DFT results

compound  space group  case  theory  result  measured
ordered Cd0.5Zn0.5S0.25Te0.75  Pm, No. 6  neutral Te_Cd (next to 1 S and 3 Te), 32 atoms per supercell, pure elements as reference  DFT (PBEsol)  energy of formation 2.56 eV  -
CsCl-type MnPd  -  -  r2SCAN meta-GGA  DOS within ~0.4 eV of E_F 0.472 states/eV per atom; largest local spin magnetic moment μ_spin 4.286 μB  MnPd (P4/mmm): ordered moment = 4.4 μB (for Mn, neutron diffraction)
ordered Sn0.2Ge0.4Si0.4  C2/m, No. 12  (001) slab, hydrogen-terminated film, 11.0 Å thick  N12  ionization energy 4.29 eV  -
GePd9Zr2  P4/mmm, No. 123  -  HSE06 hybrid DFT  DOS within ~0.4 eV of E_F 0.165 states/eV per atom  -